- SiHN(CH$_{3}$)$_{2}$(ads) on Si-terminated TiSi$_{2}$(111), C54 phase: rev-vdW-DF2 shortest adsorbate-surface Si-Si bond length 2.53 Å, shortest Si-Ti distance (adsorbate Si, surface Ti) 2.54 Å, adsorbate C–N bond length 1.46 Å, adsorbate N–Si bond length 1.72 Å, adsorbate Si–H bond length 1.50 Å